a-InGaZnO4 (cooling rate 3 K/ps), Ga atom (neighbours O at 1.87, 1.89 and 1.91 Å; H at 1.56 Å; nearest metal In at 2.91 Å; 1.53 Å from the defect) at an O vacancy holding one H (charge +1; as H on metal; the missing O was bonded to 1 Ga and 2 Zn; nearest metals Ga at 1.5 Å, Zn at 2.0 Å, Zn at 2.6 Å, Ga at 2.9 Å and Ga at 2.9 Å) by LAK ΔSCF on r2SCAN geometries (remark: not checked against measurements; a learned potential made the glass; includes a lasting rearrangement of the glass; without the cell's charged background, about 0.2 eV higher per unit of positive charge) → Ga 2p BE shift vs. mean Ga BE of the defect-free film 0.05 eV